| compound | symmetry | system | method | result |
|---|---|---|---|---|
| AlScY2N4 | C2/m | +2% uniaxial strain along [010], other dimensions held | HSE06 | theoretical band gap 1.30 eV |
| Bi2FeAlO6 | P4/mmm | - | PBEsol | net moment 0.13 μB per atom |
| MgBeMn2Te4 | Cm | - | r2SCAN50 | net moment 0.00 μB per atom |
| Mo4Ru3 | I4/mmm | - | r2SCAN | density 10.85 g/cm³; mean distance to the nearest neighbour 2.632 Å; lattice constant a 3.148 Å; lattice constant c 21.21 Å; mean distance from the Ru site to its 8 nearest neighbours 2.714 Å |
| Ru4Pd5 | I4/mmm | - | HSE06 | elastic constant C33 375.9 GPa; elastic constant C44 129.5 GPa; Poisson's ratio (Hill average) 0.304; longitudinal speed of sound in a polycrystal 5.577 km/s; transverse speed of sound in a polycrystal 2.961 km/s; elastic Debye temperature 407.4 K |
| Cr7Pb | I4/mmm | on the lattice of Cr7Ga | SevenNet-0 (machine-learned potential) | elastic constant C11 304.2 GPa; elastic constant C12 231.2 GPa; elastic constant C13 202.3 GPa; elastic constant C33 110.3 GPa; elastic constant C44 44.01 GPa |
| Fe3CoPdNi | P3m1 | - | HISS | net moment 1.96 μB per atom |
| Al3Cu6Eu2Ba | C2/m | - | r2SCAN | density of states within about 0.4 eV of the Fermi level 1.244 states/eV per atom; spin polarisation near the Fermi level 63.75 %; largest spin moment on one atom 6.523 μB |